DFT results

At the r2SCAN+rVV10 level, BiCrI6 (C2) shows a mean first-shell distance at the I site of 2.757 angstrom.